When an O atom (bonded to 2 In and 2 Zn; 3.90 Å from the defect) at interstitial H (charge -1; as H on metal; nearest metals In at 1.8 Å, In at 2.5 Å, In at 2.9 Å, In at 3.2 Å and Zn at 3.3 Å) in a-InGaZnO (In:Ga:Zn = 2:1:3) is calculated with LAK on r2SCAN geometries (remark: such values missed their lab check; a learned potential made the glass; usually not the lowest form at this charge; the sign means little, as η is near 1), the oxygen-17 quadrupolar coupling C_Q is 2.43 MHz.

We ran binary-encounter-Bethe (BEB) theory on Hartree-Fock orbitals with an ωB97M-V threshold on gaseous MgH(OEt) (name: ethoxohydridomagnesium) (remark: not checked against measurements) and found that its electron-impact ionisation rate coefficient for Maxwellian electrons at kT = 2 eV is 4.9e-16 m³/s, its electron-impact ionisation rate coefficient for Maxwellian electrons at kT = 3 eV is 3.4e-15 m³/s, its electron-impact ionisation rate coefficient for Maxwellian electrons at kT = 5 eV is 1.9e-14 m³/s and its electron-impact ionisation rate coefficient for Maxwellian electrons at kT = 10 eV is 8.6e-14 m³/s.

When Ir at the Pd site of monolayer PdSe₂ in the pentagonal phase (free-standing) is calculated with r2SCAN+rVV10 (remark: such values missed their lab check), the transition level ε(0/+1) measured from the VBM is -0.37 eV, the transition level ε(0/+1) measured down from the CBM is 1.98 eV, the Fermi-level position of the +1/0 charge-state transition, with the vacuum level as zero is -5.98 eV, the transition level ε(-1/0) measured from the VBM is 1.01 eV, the transition level ε(-1/0) measured down from the CBM is 0.60 eV and the Fermi-level position of the 0/-1 charge-state transition, with the vacuum level as zero is -4.61 eV.

When (bis(trimethylsilyl)amido)diethylindium adsorbed on α-cristobalite SiO2(101) with 4.9 single silanols per nm² (coverage 0.61 per nm², intact) is calculated with HSE06-D3//r2SCAN+rVV10 (remark: the same calculation in r2SCAN+rVV10 missed its lab check), the E_ads (negative for stable adsorption) is -1.27 eV.

When tetrakis(dimethylamido)hafnium adsorbed on a full inhibitor layer of aniline (bound by aniline + OH* → C6H6N* + H2O; 3.6 per nm²), less one molecule per cell, on wurtzite CoO(0001) with 5.7 bridging OH per nm² (a model of native cobalt oxide) (1.40 nm² cell) is calculated with r2SCAN+rVV10, the shortest hafnium–hydrogen distance, from the molecule to an inhibitor is 3.18 Å, the height of the precursor Hf atom above the topmost heavy atom of the undisturbed layer is 1.4 Å and the net molecular charge in the adsorbed state (Bader partitioning) is -0.01 e.

We ran PBEsol on HSE06 geometries on an O vacancy (charge 0; 5.2 Å into the amorphous Al2O3 from the interface; nearest its centre are Al at 1.6 Å, Al at 2.0 Å and Al at 2.1 Å) in a stack of amorphous Al₂O₃/amorphous InGa₃Zn₂O₈ heterostructure (remark: atoms' shifts narrowly missed their lab check; one small model of the interface) and found that its defect-induced initial-state O 1s binding-energy shift for one atom 2.6 Å from the defect center (lower-valued of 2 site types at that distance) is -0.04 eV, its change in O 1s binding energy on introducing the defect (initial-state model, single atom, higher in value of 2 kinds of site 2.6 Å from the defect centre) is 0.19 eV, its defect-induced initial-state O 1s binding-energy shift for one atom 2.7 Å from the defect center (lower-valued of 2 site types at that distance) is -0.01 eV, its change in O 1s binding energy on introducing the defect (initial-state model, single atom, higher in value of 2 kinds of site 2.7 Å from the defect centre) is 0.11 eV, its initial-state shift in the 1s binding energy of one oxygen atom caused by the defect centered 2.9 Å away is -0.06 eV and its initial-state shift in the 1s binding energy of one oxygen atom caused by the defect centered 3.0 Å away is 0.10 eV.

When an O atom (bonded to 1 Ga and 2 Zn; 2.95 Å from the defect) at interstitial H (charge +1; as a hydroxyl; nearest metals Zn at 2.3 Å, Ga at 2.4 Å, Ga at 2.8 Å, Zn at 3.0 Å and Zn at 3.1 Å) in amorphous GaZnO_x (Ga/Zn = 1/2) is calculated with r2SCAN meta-GGA (remark: such values missed their lab check; a learned potential made the glass; includes a lasting rearrangement of the glass), the oxygen-17 quadrupolar coupling C_Q is 4.67 MHz and the electric field gradient asymmetry parameter is 0.12.

When a Cl atom (bonded to Si and Co of the surface) of reacted WCl5 (split into Cl2W (on Co and Si), 2 × Cl (on Si) and Cl (on Co and Si)) on CoSi₂(111) without adsorbates, its outer trilayer consisting of one Co plane between two Si planes (coverage 0.91 per nm²) is calculated with r2SCAN on r2SCAN+rVV10 geometries (remark: other products may be lower), the ground-state QTAIM charge of Cl is -0.64 e, the Cl Bader charge (core-hole state, incl. hole charge) is -0.07 e and the number of electrons gained by the adsorbate on core-hole formation from Bader analysis, which overestimates the charge transfer is 0.49.